Compound & Symmetry & Theory & Computed E$_{gap}$ [eV] \\
\hline
BiFeO$_{2}$S & Pmm2, no. 25 & rev-vdW-DF2 & 0.00 \\
Hf$_{3}$GeO$_{8}$ & Pmm2, no. 25 & BLYP & 2.05 \\